Computed values

With DFT (r2SCAN), we obtain for Y2Ga3N5 in Imm2 (remark: without LO-TO splitting) a highest Γ-point phonon frequency of 747 cm-1.
With DFT (r2SCAN), we obtain for InMg7 in Fm-3m (remark: without LO-TO splitting) a highest Γ-point phonon frequency of 265 cm-1.
With DFT (r2SCAN), we obtain for SnCu4Sb in R-3m (remark: without LO-TO splitting) a highest Γ-point phonon frequency of 229 cm-1.
Calculations on Ga2CuAgO4 in P-6m2 (-2.4% biaxial strain parallel to (0001)) with DFT (r2SCAN) (remark: without LO-TO splitting) yield a highest Γ-point phonon frequency of 753 cm-1.
With SevenNet-0+D3(BJ) (machine-learned potential), we obtain for Ga3Al3InP4Sb3 in Cm (-1.5% biaxial strain parallel to (001)) (remark: without LO-TO splitting) a highest Γ-point phonon frequency of 429 cm-1.
With DFT (r2SCAN), we obtain for GaIn5As3PSb2 in P1 (remark: without LO-TO splitting) a highest Γ-point phonon frequency of 304 cm-1.
Calculations on PdCaF6 in Fm-3m with DFT (r2SCAN) (remark: without LO-TO splitting) yield a highest Γ-point phonon frequency of 635 cm-1.
Calculations on Ac4N2Se3 in C2/m (keeping the Ac4N2S3 lattice) with hybrid DFT (HSE06) (remark: without LO-TO splitting) yield a highest Γ-point phonon frequency of 553 cm-1.
With DFT (PBEsol), we obtain for ZrKCs2OBr5 in I4mm (remark: without LO-TO splitting) a highest Γ-point phonon frequency of 826 cm-1.
With SevenNet-l3i5 (machine-learned potential), we obtain for AgCa in Cmcm (remark: without LO-TO splitting) a highest Γ-point phonon frequency of 169 cm-1.
With optB88-vdW, we obtain for Y2S2Te in P-3m1 (remark: without LO-TO splitting) a highest Γ-point phonon frequency of 290 cm-1.
With DFT (PBEsol), we obtain for NiHf2 in I4/mcm (remark: without LO-TO splitting) a highest Γ-point phonon frequency of 225 cm-1.
Calculations on Cu2CaP2 in I4/mmm with DFT (PBEsol) (remark: without LO-TO splitting) yield a highest Γ-point phonon frequency of 377 cm-1.
Calculations on Tl3SeCl in C2/m with r2SCAN+rVV10 (remark: without LO-TO splitting) yield a highest Γ-point phonon frequency of 152 cm-1.
Calculations on MoTiNb2 in Fm-3m with SevenNet-0 (machine-learned potential) (remark: without LO-TO splitting) yield a highest Γ-point phonon frequency of 144 cm-1.
Calculations on PbGe5 in Imm2 with SevenNet-0 (machine-learned potential) (remark: without LO-TO splitting) yield a highest Γ-point phonon frequency of 213 cm-1.